First-principles data

In2PAs [No. 156], (11-20) slab, 4.2 Å thick film | DFT-PBE | E_vac − E_VBM 5.35 eV
hafnium oxide (HfO2) [No. 29], (100) slab, 5.3 Å thick film | DFT (LDA) | E_vac − E_VBM 7.44 eV
ZnCdSe2 [No. 156], (11-20) slab, 6.1 Å thick film | DFT-PBE | E_vac − E_VBM 5.87 eV
AlScN2 [No. 8], (010) slab, 15.4 Å thick film | DFT-PBEsol | E_vac − E_VBM 3.97 eV